DFT results

hybrid DFT (HSE06) run on CrScC2 in P4/nmm (remark: without LO-TO splitting) finished: top zone-centre optical mode = 1201 cm⁻¹